Computed values

Ba3AlSb3 (Cmce), (001) surface
functional: r2SCAN+rVV10
surface energy σ: 0.4 J/m^2

Sn$_{5}$GaNiY$_{2}$ (#38)
functional: DFT-PBEsol
ΔH$_{f}$: -0.5 eV/atom

double perovskite strontium copper tellurate
functional: DFT-r2SCAN
total magnetic moment per atom: 0.0 μ_B/atom

L12 ZrRh3 (Pm-3m), no spin
functional: DFT-r2SCAN
ρ: 10.95 g/cm3
atomisation energy per atom: 6.24 eV/atom
electronic density of states at the Fermi level N(E$_{F}$): 0.811 per eV per atom